Computed values

the reaction MoO2I2* → MoO2I* + I* on Mo(110) precovered with 10.7 NH per nm², 1.12 nm² cell by harmonic transition-state theory on rev-vdW-DF2 (remark: this method missed its lab check on clean surfaces' barriers; the layer rearranges into a higher form than its reference, and a lower one may exist; may be too fast, as any rise to the separated fragments isn't counted) → log10 k_fwd (s⁻¹) at 200 °C 1.7, log10 k_fwd (s⁻¹) at 300 °C 3.6, log10 k_fwd (s⁻¹) at 400 °C 5.0, log10 of the probability of reaction per impinging gas molecule at 300 °C, provided the layer does not block it 0.0
bimolecular surface reaction of RhCl(PF3)2 and BH2 adsorbates to Rh(PF3)2 and BH2Cl adsorbates on the (100) face of rhodium by harmonic transition-state theory on RPBE//rev-vdW-DF2 (remark: a bond is so stretched that an adsorbate may be little more than its pieces; only an estimate, as no saddle converged; further bonds break past the saddle) → log10 k_fwd (s⁻¹ per site, unit coverages) at 200 °C -0.1, log10 k_fwd (s⁻¹ per site, unit coverages) at 300 °C 2.1, log10 k_fwd (s⁻¹ per site, unit coverages) at 400 °C 3.7
(CH3)2NNH2* → CH3N(CH2)NH2* + H* on Ir(111) already carrying 7.8 × 10¹⁴ NH/cm², supercell area of 1.03 nm² by harmonic transition-state theory on RPBE//rev-vdW-DF2 (remark: the layer has a lower arrangement that the search missed; may be too fast, as any rise to the separated fragments isn't counted) → log10 k_fwd (s⁻¹) at 200 °C -6.3, log10 k_fwd (s⁻¹) at 300 °C -3.0, log10 k_fwd (s⁻¹) at 400 °C -0.6, log10 of the probability of reaction per impinging gas molecule at 300 °C, provided the layer does not block it -19.3
reaction Ru(CH3)Cp(CO)2* → Ru(cyclo[CCHCHCHCH])(CH3)(CO)2* + H* on Ru(0001) precovered with 10.1 H per nm², supercell area of 1.59 nm² by harmonic transition-state theory on optB88-vdW//rev-vdW-DF2 (remark: the same calculation in rev-vdW-DF2 missed its lab check on clean surfaces' barriers; the search may have missed a lower arrangement of the layer; may be too fast, as any rise to the separated fragments isn't counted) → log10 k_fwd (s⁻¹) at 200 °C 8.3, log10 k_fwd (s⁻¹) at 300 °C 9.1, log10 k_fwd (s⁻¹) at 400 °C 9.7, log10 of the probability of reaction per impinging gas molecule at 300 °C, provided the layer does not block it 0.0